Hf3NbN4 (C2/m, monoclinic) (biaxial ε_∥ = +2.4%, (010) plane) was studied in PBEsol, where its d_max from N to its first coordination shell equals 2.350 Å and its strain perpendicular to the (010) plane equals -1.562 %.
Ta5NbN3 (Cm, monoclinic) (biaxial ε_∥ = -1%, (001) plane) was studied in r2SCAN, where its d_max from N to its first coordination shell equals 2.169 Å and its strain perpendicular to the (001) plane equals 0.888 %.
Ti3W2VN6 (Amm2, orthorhombic) (4 GPa) was studied in PBE, where its d_max from N to its first coordination shell equals 2.173 Å and its volume change equals -1.270 %.
ordered Hf0.25Zr0.25Ti0.5N (Pmmm, orthorhombic) was studied in PBE, where its d_max from N to its first coordination shell equals 2.244 Å.